| Compound | Space group | Method | Mean atomic volume [Å3/atom] |
|---|---|---|---|
| monoclinic MgZn3O4 | P2_1/m | rigid-ion Morse (force field) | 9.2 |